Q: What does DFT-HSE06 give for Zr4Se7S (R3m)?
A: The energy relative to the composition-weighted average of ZrS$_2$ and ZrSe$_2$ in their Fd$\bar{3}$m forms is 0.643 meV/atom.